Calculations on one H2 molecule on free-standing graphene with a divacancy whose 4 rim atoms are replaced by O with transition-state theory on HSE06-D3(BJ) on r2SCAN+rVV10 geometries (remark: not checked against measurements; rough, by a factor of ten or more; no tunnelling) yield a log₁₀ of the per-pore translocation rate in s⁻¹ from gas at 25 °C and 1 bar of -31.7 and a log₁₀ of the per-pore translocation rate in s⁻¹ from gas at 400 °C and 1 bar of -10.4.